SG4 run on stannite-type Ag2ZnGeS4 finished: formation energy = -0.32 eV atom⁻¹ [experiment: Ag2ZnGeS4 (phase not stated): formation enthalpy = -449.2 kJ/mol (298 K)]